Compound & Method & Remark & Result \\
\hline
one NH$_3$ molecule on a freestanding h-BN monolayer with one hydrogen-passivated nanopore (a six-atom hexagon removed, 6 rim atoms, one H per rim atom) & RPBE-D3(0) on r²SCAN+rVV10 geometries & r2SCAN+rVV10 missed its lab check on the few such cases measured; the molecule pulls one of the sheet's atoms from its place; one such state, which may not be the lowest & energy relative to the free gas (chemisorbed) -0.30 eV \\
isolated Ne atom on a free-standing pristine graphene sheet & rev-vdW-DF2 on r²SCAN+rVV10 geometries & r2SCAN+rVV10 missed its lab check on the few such cases measured; bonds of the sheet break open; partly strain, at r2SCAN+rVV10's lattice constant & transition-state energy E$_{TS}$ for crossing the membrane, relative to the free gas 15.10 eV; permeation barrier from the physisorbed state 15.14 eV \\
isolated He atom on a free-standing pristine graphene sheet & r²SCAN+rVV10 & r2SCAN+rVV10 missed its lab check on the few such cases measured & transition-state energy E$_{TS}$ for crossing the membrane, relative to the free gas 10.39 eV; E(physisorbed system) − E(clean surface) − E(free adsorbate) -0.018 eV; permeation barrier from the physisorbed state 10.41 eV \\
atomic argon (one atom) on a pristine freestanding monolayer h-BN nanosheet & rev-vdW-DF2 on r²SCAN+rVV10 geometries & r2SCAN+rVV10 missed its lab check on the few such cases measured; bonds of the sheet break open; partly strain, at r2SCAN+rVV10's lattice constant & transition-state energy E$_{TS}$ for crossing the membrane, relative to the free gas 12.93 eV; permeation barrier from the physisorbed state 13.02 eV \\
one HF molecule on free-standing graphene with a six-atom hole (one ring) whose 6 rim atoms are replaced by N & RPBE-D3(0) on r²SCAN+rVV10 geometries & r2SCAN+rVV10 missed its lab check on the few such cases measured; partly strain, at r2SCAN+rVV10's lattice constant; only a gas that has settled in a well meets a barrier & transition-state energy E$_{TS}$ for crossing the membrane, relative to the free gas -0.008 eV \\
one Ne atom + pristine 1L-MoS$_2$ (1H phase, no substrate) & HSE06-D3(BJ) on r²SCAN+rVV10 geometries & r2SCAN+rVV10 missed its lab check on the few such cases measured; partly strain, at r2SCAN+rVV10's lattice constant & transition-state energy E$_{TS}$ for crossing the membrane, relative to the free gas 8.51 eV; permeation barrier from the physisorbed state 8.56 eV; overall translocation barrier relative to the in-pore binding site 0.001 eV \\
one molecule of H$_2$ on a pristine free-standing double layer of hexagonal SiO$_2$ & rev-vdW-DF2 on r²SCAN+rVV10 geometries & r2SCAN+rVV10 missed its lab check on the few such cases measured; partly strain, at r2SCAN+rVV10's lattice constant & transition-state energy E$_{TS}$ for crossing the membrane, relative to the free gas 0.206 eV; permeation barrier from the physisorbed state 0.266 eV; overall translocation barrier relative to the in-pore binding site 0.292 eV \\
one H2 molecule on free-standing monolayer 1H-MoS2 with one Mo vacancy & r²SCAN+rVV10 & r2SCAN+rVV10 missed its lab check on the few such cases measured; one such state, which may not be the lowest & energy relative to the free gas (dissociated and chemisorbed) -1.02 eV \\